| Compound | Space group | Theory | Remark | Energy of mixing ΔE_mix (reference states: V2Al3 and V2Zn3, both in space group C2/m) [meV/atom] |
|---|---|---|---|---|
| V2AlZn2 | P1 | optB88-vdW | doubtful: it includes the strain energy of another functional's geometry | 20.3 |